DFT results

1. Pbcn Hf0.5Zr0.5O2 (010) slab in vacuum (6 cation layers), cations ordered in alternating Hf and Zr planes, 1 H2O added to each face of the 26 Å² surface cell, Miller indices for a 4.9 × 5.7 × 5.2 Å cell: r2SCAN+rVV10 (remark: not checked against measurements; it may have no barrier to the lower form; sensitive to the arrangement of H; only metastable) magnitude of the vacuum-level offset between the two faces 0.53 eV
2. slab model of the orthorhombic Pca21 ZrO2 (100) surface (free-standing, 6 cation layers), polar axis [001], replacements of 3 O by 2 N, 1 per side per 26 Å² cell: r2SCAN on r2SCAN+rVV10 geometries (remark: not checked against measurements) magnitude of the vacuum-level offset between the two faces 0.00 eV